{"formula": "NaCl-type zinc telluride", "xc": "DFT-PBEsol", "average DOS within approximately ±0.2 eV of the Fermi level [states/eV per atom]": 0.496, "average Fermi velocity [10⁵ m/s]": 6.731, "relative energy E_rel vs. the P63mc (form 1) polymorph [meV/atom]": 228.3}
{"formula": "AuGaSn", "sg": "I4mm, #107", "xc": "DFT-PBEsol", "average DOS within approximately ±0.2 eV of the Fermi level [states/eV per atom]": 0.432, "average Fermi velocity [10⁵ m/s]": 10.61}
{"formula": "FeS", "sg": "P63mc", "xc": "DFT-PBE", "remark": "doubtful", "average DOS within approximately ±0.2 eV of the Fermi level [states/eV per atom]": 1.045, "average Fermi velocity [10⁵ m/s]": 2.689, "structural energy difference relative to the P63/mmc form [meV/atom]": 12.00}
{"formula": "Au", "sg": "Fm-3m", "xc": "DFT-r2SCAN", "average DOS within approximately ±0.2 eV of the Fermi level [states/eV per atom]": 0.272, "average Fermi velocity [10⁵ m/s]": 14.20}